First-principles data

| Crystal | Space group | Case | Functional | Remark | Result | experiment |
|---|---|---|---|---|---|---|
| K1 La1 O6 Ti2 | Cm | neutral oxygen-site vacancy (V_O) (site 1 of 4), 30-atom supercell, referenced to the pure elements | SevenNet-l3i5 (machine-learned potential) | - | formation energy 4.7 eV | - |
| Ag1 O1 P1 Th1 | - | thin (100)-oriented layer, ca. 8 Å thick, in the ordered crystal's own setting, outermost Th sites occupied by Zr | HSE06 | - | ionization energy 4.2 eV | - |
| rhombohedral molybdenum diboride (11-20) | - | thickness t = 6.0 Å | PBEsol | - | E_vac − E_F 4.8 eV | - |
| Mo1 N2 V1 | P-6m2 | neutral nitrogen self-interstitial (N_i), supercell of 32 atoms | PBEsol | - | DOS near E_F (about ±0.4 eV) 0.471 states/eV per atom | - |
| ordered In0.5Ga0.5Se0.5Te0.5 | R3m | two-dimensional (2D) nanosheet, 3L | HSE06@PBE | doubtful | ionization energy 5.1 eV | - |
| SiSn | Imm2 | neutral Sn vacancy (site 3 of 3), 30-atom cell, Si-rich | PBE | doubtful: it includes the strain energy of another functional's geometry | formation energy 1.7 eV | - |
| ordered Zr0.25Ti0.75Si2 | Cm | substitutional niobium impurity at the titanium site (Nb_Ti) (site 2 of 2), 1/6 substitution | PBEsol | - | substitutional energy 0.5 eV | - |
| Ru4Cu3Al3 | C2/m | (100) surface, 14.5 Å film | r2SCAN | - | surface energy 1.5 J m⁻² | - |
| Mo1 S2 Se2 Ti1 | P3m1 | neutral selenium antisite on the sulfur site (Se_S) (next to 3 Ti), 24-atom supercell, referenced to the pure elements | PET-MAD-S 1.6 (machine-learned potential) | doubtful: it includes the strain energy of another functional's geometry | formation energy 0.5 eV | - |
| hafnium dioxide (100) | Pca2_1 | thickness t = 7.9 Å | PBE | - | CBM depth below vacuum 2.9 eV | HfO2 (phase not stated): electron affinity = 2.5 eV |
| Y3InC | Pm-3m | N substituting for C, 25% N | r2SCAN | - | calculated energy separation between the highest filled and lowest empty states 0.000 eV | - |
| C1 Ga2 S1 | R3m | neutral gallium-site vacancy (V_Ga) (3-fold site), 28-atom supercell, referenced to the pure elements | rVV10 | doubtful: it includes the strain energy of another functional's geometry | formation energy 4.7 eV | - |
| Cs1 O2 Sb1 (001) | C2/c | thickness t = 9.4 Å | BLYP+D3 | - | ionization energy 3.7 eV | - |
| zincblende gallium(III) nitride (110) | F-43m | thickness t = 11.1 Å | HSE06@PBE | - | ionization energy 6.6 eV | GaN (P63mc): ionisation energy = 7.5 eV (p-type; sum of electron affinity and band gap) |
| InAlN2 | R3m | neutral N vacancy (next to 3 Al and 1 In), 28-atom cell | PBE | - | mean outward displacement of first-shell atoms from the defect site 0.107 Å; largest displacement of a host atom 0.336 Å | - |
| Mo1 Nb1 Ru6 | P4/mmm | neutral niobium-site vacancy (V_Nb), +2% biaxial strain in the (001) plane, 32-atom supercell | PBE | - | mean outward displacement of first-shell atoms from the defect site -0.053 Å; largest displacement of a host atom 0.091 Å | - |
| O1-nickel(IV) oxide | P-3m1 | - | rev-vdW-DF2 | - | atomic volume 10 Å³ per atom | - |
| ordered In0.6Al0.4P | Imm2 | - | PET-MAD-S 1.6 (machine-learned potential) | - | compression modulus 70 GPa | - |
| Ga3Al2NP4 | R3m | (11-20) surface, 5.6 Å film | PBE | - | ionization energy 5.4 eV | - |
| C1 N1 Nb2 (100) | Imm2 | thickness t = 4.5 Å | PBE | - | surface energy 2.7 J m⁻² | - |
| ordered NbSe0.75S1.25 | - | two-dimensional (2D) nanosheet | PBEsol | - | mean nearest-neighbour distance 2.484 Å; thickness t measured between outermost atomic centres 3.450 Å; lattice parameter a 6.691 Å; b-axis lattice constant 11.56 Å; mean interatomic distance between sulfur and its 3 nearest neighbouring atoms 2.452 Å; mean interatomic distance between selenium and its 3 nearest neighbouring atoms 2.598 Å | - |
| CdI2-type ferrous bromide | - | two-dimensional (2D) nanosheet, 2L | RPBE | - | calculated bandgap energy 0.0 eV | - |
| Bi2 O1 Sr4 (100) | I4/mmm | thickness t = 7.6 Å | PBEsol | doubtful: it includes the strain energy of another functional's geometry | surface energy 0.9 J m⁻² | - |
| Ag1 P4 Ti1 Zn3 | P-43m | substitutional carbon impurity at the phosphorus site (C_P), 1/16 substitution | PBE | - | substitutional energy 2.7 eV | - |
| Hf1 N3 Ti1 V1 | P3m1 | neutral titanium antisite on the hafnium site (Ti_Hf), supercell of 24 atoms | PBEsol | - | DOS near E_F (about ±0.4 eV) 0.471 states/eV per atom | - |
| ordered Sc0.75Al0.25N (11-20) | R-3m | thickness t = 6.2 Å | PBE | - | CBM depth below vacuum 2.5 eV | - |
| P1 Ti2 | P-62m | neutral titanium antisite on the phosphorus site (Ti_P) (site 1 of 2), supercell size: 27 atoms, chemical potential limit: P-rich | LDA | doubtful: it includes the strain energy of another functional's geometry | formation energy 6.1 eV | - |
| Ag1 Na1 O8 Re2 | I-4 | - | SevenNet-0 (machine-learned potential) | - | formation enthalpy -1.6 eV/atom | - |
| Cu2 Mg1 O3 (100) | Pmmn | thickness t = 8.1 Å | revPBE+D3(BJ) | - | highest spin magnetic moment among all atomic sites 0.000 μB | - |
| Fe2 Pd1 Pt1 (110) | Pmmm | thickness t = 6.6 Å | EAM (force field) | - | surface energy 2.0 J m⁻² | - |
| Ti4HfCN4 | R3m | - | PBE | - | DOS near E_F (about ±0.4 eV) 0.380 states/eV per atom | - |
| ordered Ga0.5Al0.5N | Cm | substitutional zinc impurity at the aluminum site (Zn_Al) (site 1 of 3), 1/9 substitution | PBE | doubtful: it includes the strain energy of another functional's geometry | substitutional energy 4.4 eV | - |